First-principles data

LuPdCuSn (space group F-43m, #216)
functional: HSE12s
second-order elastic constant C44: 51.32 GPa
ν_VRH: 0.362
isotropic aggregate V_P: 3.782 km s⁻¹
transverse acoustic velocity v_T in polycrystalline form: 1.761 km s⁻¹
Debye temperature Θ_D from the average sound velocity: 224.2 K

In2Al2AsSb3 (space group R3m, #160)
functional: PET-MAD-S 1.6 (machine-learned potential)
second-order elastic constant C44: 20.70 GPa
ν_VRH: 0.292
Vickers hardness (empirical model): 3.580 GPa
isotropic aggregate V_P: 4.046 km s⁻¹
transverse acoustic velocity v_T in polycrystalline form: 2.193 km s⁻¹
Debye temperature Θ_D from the average sound velocity: 233.2 K

HfRh2Ga (space group I4/mmm)
functional: PET-OMat-S (machine-learned potential)
second-order elastic constant C44: 85.51 GPa
ν_VRH: 0.328
isotropic aggregate V_P: 4.857 km s⁻¹
transverse acoustic velocity v_T in polycrystalline form: 2.459 km s⁻¹
Debye temperature Θ_D from the average sound velocity: 328.5 K

Zr6CoIn2 (space group P-62m, #189)
functional: SevenNet-l3i5 (machine-learned potential)
second-order elastic constant C44: 26.61 GPa
ν_VRH: 0.389
isotropic aggregate V_P: 4.252 km s⁻¹
transverse acoustic velocity v_T in polycrystalline form: 1.812 km s⁻¹
Debye temperature Θ_D from the average sound velocity: 218.8 K

Sc4RuIr3 (space group I4/mmm, #139)
functional: PET-OMat-S (machine-learned potential)
second-order elastic constant C44: 70.22 GPa
ν_VRH: 0.295
isotropic aggregate V_P: 4.973 km s⁻¹
transverse acoustic velocity v_T in polycrystalline form: 2.680 km s⁻¹
Debye temperature Θ_D from the average sound velocity: 348.3 K

VIrGa (space group I4mm, #107)
functional: MACE-MPA-0 (machine-learned potential)
second-order elastic constant C44: 88.73 GPa
ν_VRH: 0.297
isotropic aggregate V_P: 4.877 km s⁻¹
transverse acoustic velocity v_T in polycrystalline form: 2.621 km s⁻¹
Debye temperature Θ_D from the average sound velocity: 361.4 K

LiLuS2 (space group R-3m, #166)
functional: PET-OMat-S (machine-learned potential)
second-order elastic constant C44: 20.72 GPa
ν_VRH: 0.245
isotropic aggregate V_P: 4.215 km s⁻¹
transverse acoustic velocity v_T in polycrystalline form: 2.450 km s⁻¹
Debye temperature Θ_D from the average sound velocity: 300.9 K

SrLaAgAl (space group F-43m)
functional: HSE06
second-order elastic constant C44: 29.52 GPa
ν_VRH: 0.285
isotropic aggregate V_P: 3.646 km s⁻¹
transverse acoustic velocity v_T in polycrystalline form: 1.999 km s⁻¹
Debye temperature Θ_D from the average sound velocity: 215.0 K

Ga7NAs6 (space group R3m, #160)
functional: PET-OMat-S (machine-learned potential)
second-order elastic constant C44: 31.51 GPa
ν_VRH: 0.299
Vickers hardness (empirical model): 4.377 GPa
isotropic aggregate V_P: 4.447 km s⁻¹
transverse acoustic velocity v_T in polycrystalline form: 2.380 km s⁻¹
Debye temperature Θ_D from the average sound velocity: 282.2 K

Mo4Cu (space group I4/m, #87)
functional: PBEsol
second-order elastic constant C44: 100.5 GPa
direction-averaged Drude plasma frequency: 4.821 eV
ħω_p,ab: 4.478 eV
ω_p ∥ c: 5.441 eV
orientation-averaged ρλ product: 8.925 10⁻¹⁶ Ω m²
basal-plane resistivity scaling figure of merit (ρ_0λ): 10.14 10⁻¹⁶ Ω m²

Ga3In2As4Sb (space group R3m, #160)
functional: PET-OMat-S+D3(BJ) (machine-learned potential)
second-order elastic constant C44: 25.36 GPa
ν_VRH: 0.287
Vickers hardness (empirical model): 4.068 GPa
isotropic aggregate V_P: 4.080 km s⁻¹
transverse acoustic velocity v_T in polycrystalline form: 2.229 km s⁻¹
Debye temperature Θ_D from the average sound velocity: 248.7 K

Cd2Zn2SeTe3 (space group P3m1, #156)
functional: PET-OMat-S (machine-learned potential)
second-order elastic constant C44: 14.32 GPa
ν_VRH: 0.322
isotropic aggregate V_P: 3.331 km s⁻¹
transverse acoustic velocity v_T in polycrystalline form: 1.705 km s⁻¹
Debye temperature Θ_D from the average sound velocity: 180.3 K

half-Heusler HfCoBi (space group F-43m, #216)
functional: N12
second-order elastic constant C44: 57.22 GPa
ν_VRH: 0.281
isotropic aggregate V_P: 4.197 km s⁻¹
transverse acoustic velocity v_T in polycrystalline form: 2.317 km s⁻¹
Debye temperature Θ_D from the average sound velocity: 288.5 K

MgRh2Ga (space group Fm-3m, #225)
functional: r2SCAN
second-order elastic constant C44: 99.80 GPa
ν_VRH: 0.274
isotropic aggregate V_P: 5.788 km s⁻¹
transverse acoustic velocity v_T in polycrystalline form: 3.228 km s⁻¹
Debye temperature Θ_D from the average sound velocity: 445.3 K

Mg2LaAg (space group F-43m, #216)
functional: optPBE-vdW
second-order elastic constant C44: 19.77 GPa
ν_VRH: 0.338
isotropic aggregate V_P: 3.680 km s⁻¹
transverse acoustic velocity v_T in polycrystalline form: 1.823 km s⁻¹
Debye temperature Θ_D from the average sound velocity: 208.6 K

ZrSn3SSe7 (space group P3m1, #156)
functional: PET-OMat-S+D3(BJ) (machine-learned potential)
second-order elastic constant C44: 9.78 GPa
ν_VRH: 0.268

MgHf2B6 (space group P6/mmm, #191)
functional: PET-MAD-S 1.6 (machine-learned potential)
second-order elastic constant C44: 156.4 GPa
ν_VRH: 0.148
isotropic aggregate V_P: 6.670 km s⁻¹
transverse acoustic velocity v_T in polycrystalline form: 4.287 km s⁻¹
Debye temperature Θ_D from the average sound velocity: 656.5 K

V5Mo2 (space group R-3m, #166)
functional: PBEsol
second-order elastic constant C44: 66.78 GPa
ν_VRH: 0.396
isotropic aggregate V_P: 6.036 km s⁻¹
transverse acoustic velocity v_T in polycrystalline form: 2.502 km s⁻¹
Debye temperature Θ_D from the average sound velocity: 353.4 K

Al2Se5 (space group I4/m, #87)
functional: SevenNet-0 (machine-learned potential)
second-order elastic constant C44: 16.09 GPa
maximum phonon frequency at Γ (simulation cell): 365.6 cm⁻¹
ν_VRH: 0.176
isotropic aggregate V_P: 2.921 km s⁻¹
transverse acoustic velocity v_T in polycrystalline form: 1.831 km s⁻¹
Debye temperature Θ_D from the average sound velocity: 201.6 K

LiNbOsGe (space group F-43m, #216)
functional: N12
second-order elastic constant C44: 134.2 GPa
ν_VRH: 0.293
isotropic aggregate V_P: 5.535 km s⁻¹
transverse acoustic velocity v_T in polycrystalline form: 2.994 km s⁻¹
Debye temperature Θ_D from the average sound velocity: 413.6 K

Ba4N2HI (space group R-3m, #166)
functional: PET-MAD-S 1.6 (machine-learned potential)
second-order elastic constant C44: 21.83 GPa
ν_VRH: 0.258
isotropic aggregate V_P: 3.516 km s⁻¹
transverse acoustic velocity v_T in polycrystalline form: 2.007 km s⁻¹
Debye temperature Θ_D from the average sound velocity: 219.4 K

Ti3Cr2 (space group R-3m, #166)
functional: HISS
second-order elastic constant C44: 75.17 GPa
ν_VRH: 0.317
isotropic aggregate V_P: 6.915 km s⁻¹
transverse acoustic velocity v_T in polycrystalline form: 3.583 km s⁻¹
Debye temperature Θ_D from the average sound velocity: 491.1 K

MgZrFe4 (space group F-43m, #216)
functional: PBEsol
second-order elastic constant C44: 97.89 GPa
largest on-site spin moment: 1.577 μB
ν_VRH: 0.271
isotropic aggregate V_P: 6.239 km s⁻¹
transverse acoustic velocity v_T in polycrystalline form: 3.499 km s⁻¹
Debye temperature Θ_D from the average sound velocity: 490.8 K

NaBGeO4 (space group I-4)
functional: MACE-MPA-0+D3(BJ) (machine-learned potential)
second-order elastic constant C44: 43.46 GPa
ν_VRH: 0.281
isotropic aggregate V_P: 6.589 km s⁻¹
transverse acoustic velocity v_T in polycrystalline form: 3.637 km s⁻¹
Debye temperature Θ_D from the average sound velocity: 532.0 K

Al3B2NP4 (space group R3m)
functional: PET-MAD-S 1.6 (machine-learned potential)
second-order elastic constant C44: 75.38 GPa
ν_VRH: 0.218
Vickers hardness (empirical model): 12.32 GPa
isotropic aggregate V_P: 9.079 km s⁻¹
transverse acoustic velocity v_T in polycrystalline form: 5.451 km s⁻¹
Debye temperature Θ_D from the average sound velocity: 735.5 K

VCr3B8 (space group P6/mmm, #191)
functional: MACE-MPA-0 (machine-learned potential)
second-order elastic constant C44: 161.0 GPa
maximum phonon frequency at Γ (simulation cell): 943.7 cm⁻¹
excess enthalpy over a mechanical mixture of P6/mmm VB2 and P6/mmm CrB2: -15.61 meV atom⁻¹
ν_VRH: 0.196
isotropic aggregate V_P: 9.862 km s⁻¹
transverse acoustic velocity v_T in polycrystalline form: 6.066 km s⁻¹

Sc4Y3N7 (space group R3m, #160)
functional: PET-OMat-S (machine-learned potential)
second-order elastic constant C44: 129.0 GPa
ν_VRH: 0.199
isotropic aggregate V_P: 8.317 km s⁻¹
transverse acoustic velocity v_T in polycrystalline form: 5.096 km s⁻¹
Debye temperature Θ_D from the average sound velocity: 714.5 K

Mo6GeSi2 (space group P-62m, #189)
functional: PET-OMat-S (machine-learned potential)
second-order elastic constant C44: 101.2 GPa
ν_VRH: 0.370
isotropic aggregate V_P: 6.005 km s⁻¹
transverse acoustic velocity v_T in polycrystalline form: 2.730 km s⁻¹
Debye temperature Θ_D from the average sound velocity: 371.6 K

Na3As (space group P63/mmc, #194)
functional: PBEsol
second-order elastic constant C44: 10.76 GPa
ν_VRH: 0.246
isotropic aggregate V_P: 4.271 km s⁻¹
transverse acoustic velocity v_T in polycrystalline form: 2.478 km s⁻¹
Debye temperature Θ_D from the average sound velocity: 281.7 K

BaIr2Ni (space group R3m, #160)
functional: MACE-MPA-0 (machine-learned potential)
second-order elastic constant C44: 9.90 GPa
ν_VRH: 0.342

Mo2Ru4AgAl (space group R-3m, #166)
functional: MACE-MPA-0 (machine-learned potential)
second-order elastic constant C44: 61.05 GPa
ν_VRH: 0.383
isotropic aggregate V_P: 5.813 km s⁻¹
transverse acoustic velocity v_T in polycrystalline form: 2.532 km s⁻¹
Debye temperature Θ_D from the average sound velocity: 347.6 K

Ca2Sn2AsP (space group P4mm)
functional: PET-MAD-S 1.6 (machine-learned potential)
second-order elastic constant C44: 22.29 GPa
ν_VRH: 0.237
isotropic aggregate V_P: 4.373 km s⁻¹
transverse acoustic velocity v_T in polycrystalline form: 2.567 km s⁻¹
Debye temperature Θ_D from the average sound velocity: 284.7 K